Computed values

The (11-20) surface of AuZn (P63/mmc) (8.1 Å film) was studied in PW91 (remark: doubtful: it includes the strain energy of another functional's geometry), where its specific surface energy equals 0.60 J m⁻². Within PBEsol, titanium dioxide-II(010) surface (11.2 Å film) (remark: doubtful: it includes the strain energy of another functional's geometry) is found to have a specific surface energy of 1.03 J m⁻². Experiment gives TiO2 (rutile, P42/mnm) a mean surface energy of 2.2 J/m² (anhydrous surface). Within PBE+D3, corundum-type indium(III) oxide(0001) surface (#167) (7.3 Å film) (remark: doubtful: it includes the strain energy of another functional's geometry) is found to have a specific surface energy of 1.37 J m⁻². Within Stillinger-Weber (force field), zinc-blende cadmium sulphide(110) surface (#216) (6.2 Å film) is found to have a specific surface energy of 0.92 J m⁻².